First-principles data

formula; symmetry; system; theory; remark; energy of formation [eV]
ordered Sn0.375Ge0.25Si0.375; No. 156; neutral V_Si (site 2 of 3), pure-element reservoirs, 32-atom supercell; PBEsol; -; 1.04
AlNbCN; No. 156; neutral Nb_i, pure-element reservoirs, 36-atom supercell; PBEsol; doubtful: a reported test of magnetic order or of stability may not show what is said of it; 1.22
Cs2LiCrI6; No. 164; neutral I_i, pure-element reservoirs, 30-atom supercell; PBEsol; -; 1.08
Hg3SSeTe; No. 44; neutral V_Hg (next to 2 Se and 2 Te), pure-element reservoirs, 30-atom supercell; PET-OMat-S (machine-learned potential); -; 1.07
Ti3NbGe8; No. 21; neutral V_Ti (site 2 of 2), pure-element reservoirs, 24-atom supercell; PET-OMAD-S (machine-learned potential); -; 3.18
Sb3O4Cl; No. 13; neutral V_Cl, pure-element reservoirs, 32-atom supercell; PBEsol; -; 3.17
In7AlP4As4; No. 35; neutral P_As (next to 4 In), pure-element reservoirs, 32-atom supercell; r²SCAN; -; 0.01
TlMnAlF6; No. 149; neutral Al_i, pure-element reservoirs, 27-atom supercell; r²SCAN; -; 2.06